Calculations on CoCu₂ (space group P3̄m1, #164) with MACE-MPA-0 (machine-learned potential) yield an average volume per atom of 12 Å3/atom.
With DFT-LDA, we obtain for ordered ZnSn₀.₅Ge₀.₅O₃ (space group R3, #146) a conduction-band effective mass of 0.22 m_e.
Calculations on a 2D form of ordered PbSnI₃.₅Br₀.₅ with DFT (PBE) yield a unit-cell edge length a of 9.184 Å, a b-axis length of 15.92 Å, a mean distance to the closest neighbouring atom of 3.171 Å, a thickness excluding van der Waals radii of 3.768 Å, a shortest center-to-vertex distance in the I coordination polyhedron of 3.216 Å and a maximum distance from I to its first-shell neighbors of 3.278 Å.
Calculations on VNiSi (space group F4̄3m, #216) with SevenNet-0 (machine-learned potential) (remark: without LO-TO splitting) yield a highest phonon wavenumber at q = 0 (without LO–TO splitting) of 325 1/cm.
Calculations on CdH₂O₂ (space group P3̄m1, #164) (+4.5% axial strain in the [112̄0] direction) with DFT-LDA yield a conduction-band effective mass of 0.30 m_e.
Calculations on GaBN₂ (space group P6̄m2, #187) with rSCAN yield a conduction-band effective mass of 0.85 m_e.
Calculations on Mn2NiAuSb2 (space group R3m) with LAK yield an average DOS within approximately ±0.2 eV of the Fermi level of 0.172 states/eV per atom, a spin polarisation in the vicinity of the Fermi level of 88.87 % and a highest spin magnetic moment among all atomic sites of 4.197 μ_B.
Calculations on Ga₂Al₄N₃Sb₃ (space group P3m1, #156) (external pressure of 1.5 GPa) with DFT-LDA yield a calculated E_gap of 0.0 eV.